DFT results

r2SCAN predicts that rhombohedral EuFO has a lowest optical phonon at the zone centre (negative if imaginary) of 106.9 cm⁻¹.